DFT results

outward diffusion of H at the Sc-terminated ScSi(010) surface, axes c < a < b, 1.7 H atoms/nm², from its most stable site 2.15 to 4.3 Å deep to that up to 2.15 Å deep, no tunneling by r2SCAN+rVV10 + harmonic transition-state theory on rescaled rev-vdW-DF2 geometries and vibrations (remark: not checked against measurements; run without spin, though it may be magnetic) -> log₁₀[k(200 °C)/s⁻¹] 2.5, log₁₀[k(300 °C)/s⁻¹] 4.4, log₁₀[k(400 °C)/s⁻¹] 5.7
amorphous Ga2O3, O atom (bonded to 3 Ga; 3.64 Å from the defect) at interstitial H (charge -1; as a hydroxyl; nearest metals Ga at 2.4 Å, Ga at 2.7 Å, Ga at 2.8 Å, Ga at 2.9 Å and Ga at 3.1 Å) by r²SCAN (remark: not checked against measurements; a learned potential made the glass; metals trap two of the electrons, and in HSE06 such forms are almost never as stable as charge +1; without the cell's charged background, about 0.2 eV higher per unit of positive charge; with the core hole its sign may differ) -> initial-state O 1s binding energy relative to the average for oxygen in the defect-free film 0.29 eV, initial-state O 1s core-level shift (CLS) from the same atom's binding energy in the pristine structure 0.15 eV
methylated amorphous SiO2 (a model of SiOCH), with 2.8 Si-CH3 and 1.4 OH per nm², triethylaluminium adsorbed on a full inhibitor layer of (dimethylamino)trimethylsilane (bound by SiMe3(NMe2) + H* → SiC3H9* + C2H7N; 0.7 per nm²), 1.45 nm² cell by rev-vdW-DF2//r2SCAN+rVV10 (remark: not checked against measurements; one patch of a glass that a learned potential made; the slab may have a lower form) -> non-dissociative adsorption energy (negative if bound) -0.66 eV
pseudomorphic Pd on Nb(110), 3 monolayers by r2SCAN+rVV10 -> electronic work function (EWF) 5.05 eV, d_min(first layer–Nb_sub) 2.68 Å, q_Bader per atom (first layer) -0.42 e, layer-resolved Hirshfeld spin moment per atom of the top layer, absolute value 0.29 μB, first moment of the top layer's d-projected DOS relative to EF -1.58 eV
interstitial oxygen in amorphous indium gallium zinc oxide (In:Ga:Zn = 3:1:1), site with a peroxide configuration at q = 0, one O bonded to two In (2.19, 2.25 Å), the other to Zn (2.05 Å) and In (2.23 Å), EF at the CBM, referenced to ½O2 by HSE (remark: a learned potential made the glass; not checked against measurements, and a related check on crystals missed; one site in one model) -> energy of formation for charge state 0 0.88 eV
interstitial F in amorphous In-Ga-Zn oxide (In:Ga:Zn = 5:1:6), Fermi level at the conduction band minimum, against ½F2 by HSE (remark: a learned potential made the glass; not checked against measurements) -> standard deviation of the defect formation energy across sites (q = -1) 0.27 eV
reaction Ru(C6H6)(chd)* → Ru(cyclo[CCHCHCHCHCH])(chd)* + H* on Ru(0001) precovered with 1.3 chd per nm², 1.59 nm² cell, chd: 1,3-cyclohexadiene by harmonic transition-state theory on RPBE//rev-vdW-DF2 (remark: the search may have missed a lower arrangement of the layer; may be too fast, as any rise to the separated fragments isn't counted; the reactant is unbound in this method, so this means little) -> log10 of the forward rate constant in s⁻¹ at 200 °C 10.5, log10 of the forward rate constant in s⁻¹ at 300 °C 11.0, log10 of the forward rate constant in s⁻¹ at 400 °C 11.4
amorphous InGaO_x (In/Ga = 1/5), O atom (bonded to 3 Ga; 2.79 Å from the defect) at interstitial H (charge -1; as H on metal; nearest metals Ga at 1.6 Å, In at 2.5 Å, Ga at 3.0 Å, Ga at 3.2 Å and Ga at 3.5 Å) by HSE06 on r2SCAN geometries (remark: such values missed their lab check; a learned potential made the glass; usually not the lowest form at this charge) -> ¹⁷O C_Q 5.85 MHz
ZrO2:(Ga,Nb) in the polar Pca2₁ phase, on 3.12% and 3.12% of cation sites respectively, fully relaxed (zero stress), one Zr30GaNbO64 SQS realization, single ferroelectric domain, Voigt axes 1 ∥ long lattice vector and 3 ∥ P counted from fluorite by r2SCAN+rVV10 (remark: not checked against measurements) -> d33 piezoelectric coefficient -2.6 pm/V, d31 piezoelectric coefficient -4.2 pm/V, d32 piezoelectric coefficient -3.4 pm/V, d15 piezoelectric coefficient -3.9 pm/V, d24 piezoelectric coefficient 9.7 pm/V, d33,f piezo coefficient of a clamped thin film (c-axis direction) -4.81 pm/V
intermediate in the gas-phase formation of Ti(CH3)Br3 and Al(CH3)2Br from TiBr4 and Al(CH3)3 via ligand exchange, singlet, with both the reactant and the product bonds by r2SCAN-D4//ωB97X-D3(BJ) (remark: not checked against measurements) -> enthalpy change from the free reactants at 298 K -23.1 kJ/mol
a-SiOCN (11 at.% H, Si40O40N18C10H14 supercell), reaction Si-N + H2O → Si-OH + H-N of one molecule with one Si-N bond, at one 1.72 Å bond picked as typical, with the attacked Si bonded to 2 O and 2 N, and the leaving N to 3 Si at angles of 122° and 127° to the bond, in the product by r2SCAN+rVV10 (remark: the glass is a bond-switching model; the attacked bond doesn't fully break) -> distance between the attacked Si and the leaving N 1.92 Å, Si(attacked)–O(molecule) distance 1.76 Å, separation between the incoming molecule's O and the transferred H 1.99 Å, separation between the departing nitrogen and the hydrogen being transferred 1.03 Å
amorphous In-Ga-Zn oxide (In:Ga:Zn = 4:2:3), In atom (neighbours O at 2.05, 2.16, 2.16, 2.21 and 2.38 Å; nearest metal Zn at 3.19 Å; 2.38 Å from the defect) at an O vacancy (charge +2; the missing O was bonded to 3 In and 1 Ga; nearest metals In at 2.0 Å, In at 2.4 Å, In at 2.7 Å, Ga at 2.9 Å and In at 3.2 Å) by LAK on r2SCAN geometries (remark: such values missed their lab check, which had only other elements; a learned potential made the glass; the sign means little, as η is near 1) -> ¹¹⁵In quadrupolar coupling constant C_Q -272 MHz, ηQ 0.91
gaseous Ta(NH2), name: amidotantalum by binary-encounter-Bethe (BEB) theory on Hartree-Fock orbitals with an ωB97M-V threshold (remark: not checked against measurements; its ionization threshold is unsure; Hartree-Fock's electronic state may differ from DFT's) -> total electron impact ionisation cross-section at 8 eV 0.334 Å², total electron impact ionisation cross-section at 10 eV 1.47 Å², total electron impact ionisation cross-section at 12 eV 2.61 Å², total electron impact ionisation cross-section at 15 eV 4.09 Å², total electron impact ionisation cross-section at 20 eV 5.99 Å², total electron impact ionisation cross-section at 30 eV 8.01 Å²
amorphous InZnO_x (In/Zn = 1/2), Zn atom (bonded to 4 O; 3.44 Å from the defect) at an O vacancy holding two H (charge +2; as one H on metal and a hydroxyl; the missing O was bonded to 2 In and 2 Zn; nearest metals Zn at 1.9 Å, In at 2.0 Å, In at 2.3 Å, Zn at 3.0 Å and Zn at 3.5 Å) by HSE06 on r2SCAN geometries (remark: such values missed their lab check; a learned potential made the glass; the sign means little, as η is near 1) -> electric quadrupole interaction constant C_Q(⁶⁷Zn) -7.5 MHz
InGaZnO4 in a low-density amorphous state at 5.53 g/cm³, Ga atom (with a share of the trapped electrons; neighbours O at 1.86, 1.87 and 1.89 Å; nearest metal Zn at 2.50 Å; 1.62 Å from the defect) at an O vacancy (charge 0; the missing O was bonded to 2 In, 1 Ga and 1 Zn; nearest metals Zn at 1.5 Å, Ga at 1.6 Å, In at 2.3 Å, In at 2.6 Å and Zn at 3.8 Å) by HSE06 on r2SCAN geometries (remark: such values missed their lab check; a learned potential made the glass; the sign means little, as η is near 1) -> ⁷¹Ga quadrupole coupling constant (C_Q) -3.8 MHz, ηQ 0.86
H_i near the Al2O3/Al0.25Ga0.75N(0001) interface, 5.0 Å from interface 1 into the amorphous Al2O3 layer, Ga-polar Al0.25Ga0.75N(0001) in contact with a-Al2O3, +1 charge state bonded to 1 O, -1 charge state bonded to 2 Al by HSE (remark: one site in one model; a metastable level; the H stays a proton, with its electrons on the stack's own atoms; its depth differs with its charge; this method missed its lab check; includes rebonding) -> total mass-weighted displacement, 0/-1 7.9 amu^½ Å
CdSe [#186], extrinsic stacking fault (ESF) on (0001), image separation of 53 Å by r²SCAN (remark: not checked against measurements) -> theoretical band gap of the perfect crystal 1.111 eV
Al(Me-amd)(C2H5)2 adsorbed on Al/Ni-terminated NiAl(110), Me-amd: N,N'-dimethylacetamidinate by RPBE//rev-vdW-DF2 (remark: the same calculation in rev-vdW-DF2 missed its lab check) -> energy of adsorption (negative = exothermic) 0.50 eV, E_form using solid Al and CH4, NH3 and H2 gases as references 8.06 eV
transition state for the gas-phase ligand-exchange reaction WCl5 + Zn(C2H5)2 → W(C2H5)Cl4 + Zn(C2H5)Cl, S = 1/2 pathway by ωB97X-D3(BJ) -> absolute value of the imaginary frequency 29 cm-1, sum of Hirshfeld atomic charges Σq over the fragment from reactant 1 0.15 e, fragment spin population of reactant 1 0.99
Ti2N [P42/mnm], Ag migration by the vacancy mechanism, on Ti's site, paired with a vacancy of Ti, rich limits set by the pure elements or spontaneous vacancies, ignoring other compounds by PBEsol on r2SCAN geometries (remark: the same calculation in r2SCAN missed its lab check; diffusion in real samples may be far faster) -> activation energy for diffusion including vacancy formation in the titanium-rich limit 5.83 eV, activation energy for diffusion including vacancy formation in the nitrogen-rich limit 3.62 eV
Au [#225], substitutional Hf on the Au site at the (111) intrinsic stacking fault, relative to the bulk site by RPBE on rescaled r2SCAN geometries (VASP) (remark: not checked against measurements) -> segregation energy in a hexagonally stacked layer 1.2 Å from the fault centre 0.028 eV, site energy at 3.6 Å from the fault center (cubic stacking) -0.001 eV
near-interface C_O plus F in an a-Al2O3/a-InGaZnO4 stack, 2.8 Å from interface 1 on the amorphous InGaZnO4 side by HISS (remark: one site in one model; includes a wider rearrangement of the stack; an unsure charge correction; not checked against measurements) -> energy change on passivation, atoms exchanged with F2 molecules, Fermi level at midgap of amorphous InGaZnO4 (negative if exothermic) -3.19 eV, reaction energy of passivation by HF with release of 1/2 H2, Fermi level at midgap of amorphous InGaZnO4 (negative = exothermic) -0.15 eV
ordered Hf0.5Zr0.5O2 [#2], Li interstitial, ordered phase of the alloy by DD-RSH-CAM (remark: a lower state may be missing; the carriers may be the host's own; a further charge may be stable; this method missed its lab check) -> upper limit of the stable charge-state range 1 e, lowest stable charge state 0.00 e
amorphous mixed oxide of indium, gallium and zinc in the atomic proportions 1:2:1, In atom (bonded to 6 O; 3.72 Å from the defect) at interstitial H (charge -1; as H on metal; nearest metals Zn at 1.7 Å, Ga at 1.9 Å, Ga at 2.5 Å, Ga at 2.8 Å and Zn at 3.1 Å) by r²SCAN (remark: not checked against measurements; a learned potential made the glass; usually not the lowest form at this charge; includes a lasting rearrangement of the glass; without the cell's charged background, about 0.2 eV higher per unit of positive charge; with the core hole its sign may differ) -> initial-state In 1s binding energy relative to the average for indium in the defect-free film -0.04 eV, initial-state In 1s core-level shift (CLS) from the same atom's binding energy in the pristine structure 0.02 eV
gaseous SnOF2, name: difluorooxotin by ωB97M-V//ωB97X-D3(BJ) -> positive-ion energy change on relaxing from the neutral's geometry -0.39 eV, ΔE for anion relaxation from the neutral equilibrium structure -1.30 eV
reaction RhCp(CO)2* → RhCp(CO)* + CO* on Rh(111) precovered with 12.7 H per nm², slab cell with a surface area of 1.57 nm² by RPBE//rev-vdW-DF2 -> activation barrier relative to the adsorbed reactant 0.19 eV, transition-state energy relative to the gas-phase reactant -0.52 eV, TS energy shift, covered minus clean surface, gas-referenced 0.87 eV
bare (110) face of tungsten, H2O adsorbed on a full inhibitor layer of chlorotrimethylsilane (bound by SiMe3Cl → SiC3H9* + Cl*; 2.0 per nm²), supercell area 1.48 nm², p_gas = 10 Pa by transition-state theory on rev-vdW-DF2//r2SCAN+rVV10 (remark: r2SCAN+rVV10 missed its lab check on layers' densities and losses; includes a rearrangement of the surface) -> log10(θ) at adsorption-desorption equilibrium for the intact molecule, 250 °C, reactions ignored -7.3
the aqueous equilibrium [RuO3(OH)(H2O)]⁻ ⇌ [RuO3(OH)2]²⁻ + H⁺ by ωB97M-V/SMD//B3LYP-D4 with no outer waters and a literature proton hydration energy (remark: this method missed its lab check; the method's mean absolute error on like measurements is 4.1 log units) -> dissociation constant (pKa, 25 °C) 10.3, ΔG° of reaction at 25 °C 58.6 kJ/mol
otherwise H-passivated Si(001)-2×1 surface, reaction Ge2H6(g) → GeH3* + GeH3* (dissociative adsorption; GeH3 goes to the Si atom and GeH3 to the As atom) at the two atoms of one dimer (bare Si and bare As), in-plane supercell area 2.36 nm² by transition-state theory on HSE06-D3(BJ)//r2SCAN+rVV10 (remark: r2SCAN+rVV10 missed its lab check on barriers) -> lg(k/s⁻¹), adsorbed state → TS, at 800 °C 9.5, lg(k/s⁻¹), adsorbed state → TS, at 1000 °C 10.0
gas-phase EI fragmentation BCl2(AsH3) + e⁻ → [BCl(AsH3)]⁺ + Cl + 2e⁻ by r2SCAN-D4//ωB97X-D3(BJ) (remark: not checked against measurements) -> Eth (thermochemical, 0 K) 11.23 eV
amorphous mixed oxide of indium, gallium and zinc in the atomic proportions 1:3:2, 15 O atoms (those within 4 Å of the defect) at an O vacancy holding one H (charge -1; as H on metal; the missing O was bonded to 3 Ga; nearest metals Ga at 1.6 Å, Ga at 1.8 Å, Ga at 2.1 Å, Ga at 3.4 Å and Ga at 3.6 Å) by r²SCAN (remark: not checked against measurements; a learned potential made the glass; metals trap two of the electrons, and in HSE06 such forms are almost never as stable as charge +1; without the cell's charged background, about 0.2 eV higher per unit of positive charge) -> average initial-state O 1s BE shift vs. the same atoms in the defect-free cell -0.14 eV
bare α-Al2O3 (0001) substrate, Cl atom (bonded to O of the surface) of reacted Cl2 (split into Cl (on O) and Cl (on Al)), surface coverage 0.73 nm⁻² by r2SCAN on r2SCAN+rVV10 geometries (remark: other products may be lower) -> atoms-in-molecules (AIM) charge on Cl in the ground state 0.28 e